Computed values

crystal  symmetry  system  functional  remark  result
Y2Ni2Te  P-6m2  neutral Ni interstitial, 35-atom cell  DFT (LDA)  -  near-Fermi-level density of states (DOS, window half-width ≈ 0.4 eV) 0.845 states/eV per atom
GaAlCu₃Y₂  Cm, No. 8  -  DFT-r2SCAN  -  volume per atom 18 Å^3/atom
SrPd6Sb4  P-6m2  -  DFT (LDA)  -  near-Fermi-level density of states (DOS, window half-width ≈ 0.4 eV) 0.480 states/eV per atom
TiBi4  C2/c  Zr substituting for Ti, 1 in 6  DFT-r2SCAN  -  substitution energy E_sub -0.1 eV
BiCaO₂I  Cmcm, No. 63  S replacing O, 1 out of 12  DFT-HSE06  doubtful: it includes the strain energy of another functional's geometry  substitution energy E_sub 3.1 eV
beta-KBH₄  -  (001) surface plane, 9.8 Å thick film  DFT (LDA)  -  IP 6.7 eV
θ-TaN  P-6m2  -  v2-sregTM  -  near-Fermi-level density of states (DOS, window half-width ≈ 0.4 eV) 0.043 states/eV per atom
Sc5Ag4Zn  P4/mmm  -  DFT-r2SCAN  -  formation energy -0.3 eV/atom
ordered Sn₀.₅Ge₀.₂₅Si₀.₂₅  Ama2, No. 40  neutral Si-on-Ge antisite defect, 32 atoms per supercell  DFT-r2SCAN  -  near-Fermi-level density of states (DOS, window half-width ≈ 0.4 eV) 0.097 states/eV per atom
Ti₄ZrHfN₆  P3m1, No. 156  C replacing N (site 2 of 6), 1 out of 24  r2SCAN+D3(BJ)  -  substitution energy E_sub 1.5 eV
Sc₃GeTe₂  C2/c, No. 15  (010) surface plane, 12.0 Å thick film  DFT-r2SCAN  -  calculated band gap 0.0 eV
Ni₃V₂  Cmcm, No. 63  (110) surface plane, 8.3 Å thick film  DFT-r2SCAN  -  near-Fermi-level density of states (DOS, window half-width ≈ 0.2 eV) 0.764 states/eV per atom; degree of spin polarisation around E_F 28.62 %; largest local magnetic moment (spin contribution) 1.399 μB